Simulation summary

[DFT-PBEsol] CsCaCO3F in P-62m, B substituting for C (site 2 of 2), 1 in 6 (remark: doubtful: the moment doesn't fit the electron count, so bands are partly filled on this k-mesh): net spin magnetization integrated over the cell = 0.810 Bohr magnetons, largest atomic spin magnetic moment = 0.097 Bohr magnetons
[N12] eulytite-type Bi4Ge3O12, Ta atom occupying a Bi lattice site (Ta_Bi), sublattice concentration 1/8 (remark: doubtful: the moment doesn't fit the electron count, so bands are partly filled on this k-mesh): net spin magnetization integrated over the cell = 0.522 Bohr magnetons, largest atomic spin magnetic moment = 0.071 Bohr magnetons
[DFT (r2SCAN)] chalcopyrite-type CuPN2, Pd atom occupying a Cu lattice site (Pd_Cu), sublattice concentration 1/16: net spin magnetization integrated over the cell = 1 Bohr magnetons, largest atomic spin magnetic moment = 0.580 Bohr magnetons
[MS0] cubic perovskite CsMnCl3, neutral missing Cs atom (v_Cs), 40 atoms per supercell (remark: doubtful): net spin magnetization integrated over the cell = 0.001 Bohr magnetons, largest atomic spin magnetic moment = 4.398 Bohr magnetons